DFT results

| Compound | System | Functional | Wiberg bond index of the Si–O bond to the leaving group | Central Si atomic charge (IAO) [e] | Intrinsic atomic orbital (IAO) charge of the departing oxygen [e] |
|---|---|---|---|---|---|
| the third transition state in the aqueous cleavage of the Si-O bond of SiF3-OB(OH)2 (a cluster model of borosilicate glass) by HF2⁻ | 3 further explicit waters, etchant at 1 mol/L, associative path; at this point: 2 H transfers | ωB97M-V/SMD//B3LYP-D4 | 0.41 | 1.99 | -0.76 |